First-principles data

r2SCAN predicts that orthorhombic MnCo5Al6 [Cmmm] has a r²SCAN-calculated μ_0M_s of 0.13 T.
r2SCAN predicts that YCo5 [Imma] has a r²SCAN-calculated μ_0M_s of 1.10 T, a self-consistent r2SCAN anisotropy field of 7.1 T, a self-consistent r2SCAN energy-product limit of 243 kJ/m³ and a hardness parameter κ from self-consistent r2SCAN calculations of 1.79.
r2SCAN predicts that FeCoPt2 [P4/mmm] has a r²SCAN-calculated μ_0M_s of 1.28 T, a self-consistent r2SCAN anisotropy field of 19.2 T, a self-consistent r2SCAN energy-product limit of 325 kJ/m³ and a hardness parameter κ from self-consistent r2SCAN calculations of 2.74.
r2SCAN gives orthorhombic ReFe4 [Fmmm] a r²SCAN-calculated μ_0M_s of 0.00 T.
r2SCAN gives orthorhombic ThFe [Cmcm] a r²SCAN-calculated μ_0M_s of 0.00 T.
r2SCAN gives Hf2FeAl3 [P63/mmc] a r²SCAN-calculated μ_0M_s of 0.00 T.
r2SCAN predicts that L10 iron platinum has a r²SCAN-calculated μ_0M_s of 1.49 T, a self-consistent r2SCAN anisotropy field of 17.1 T, a self-consistent r2SCAN energy-product limit of 442 kJ/m³ and a hardness parameter κ from self-consistent r2SCAN calculations of 2.40.
r2SCAN predicts that orthorhombic MnCo2B4 [Immm] has a r²SCAN-calculated μ_0M_s of 0.00 T.